DFT results

Calculations on TaAg3Pt5 [Imm2] with PBEsol (remark: doubtful: the cell and its end members may not have kept one structure) yield an energy of mixing from TaPt8 and TaAg8 in the I4/mmm structure of -38.56 meV/atom.